Computed values

* alpha-quartz silicon(IV) oxide, sodium at an interstitial site next to a sulfur-for-oxygen substitution (Naᵢ–S_O), charge -1: DFT (r2SCAN) (remark: such values missed their lab check) initial-state O 1s binding-energy shift from the perfect crystal (one atom 6.1 Å from the defect's centre) -1.80 eV
* monoclinic hafnium(IV) oxide [P2₁/c, #14], nickel at an interstitial site (Niᵢ), charge 0: DFT (r2SCAN) (remark: such values missed their lab check) initial-state O 1s binding-energy shift from the perfect crystal (one atom 3.0 Å from the defect's centre) 0.09 eV, initial-state O 1s binding-energy shift from the perfect crystal (one atom 3.2 Å from the defect's centre) 0.04 eV